Calculated properties

- 3C-silicon carbide in F-43m, #216, Cu$_{\mathrm{Si}}$, 3C polytype, charge +1, spin 1, about C3v symmetry, nucleus: C with 3 Si at 1.89 Å and 1 Cu at 2.03 Å, 2.03 Å from the atom with the most spin: PBEsol on HSE06 geometries isotropic ¹³C hyperfine coupling a 1.68 MHz, axial ¹³C hyperfine coupling b (A∥ = a + 2b) -0.06 MHz, net spin on the atom (in its Voronoi cell) 0.059 electrons
- cubic diamond (carbon), (B$_{\mathrm{C}}$ + B$_{\mathrm{C}}$) complex, charge -1, spin 1/2, about D3d symmetry, nucleus: C with 4 C at 1.54 Å, 4.25 Å from the atom with the most spin, mean of 6 alike: DD-PBE0 on HSE06 geometries isotropic ¹³C hyperfine coupling a 0.83 MHz, axial ¹³C hyperfine coupling b (A∥ = a + 2b) 0.41 MHz, net spin on the atom (in its Voronoi cell) 0.002 electrons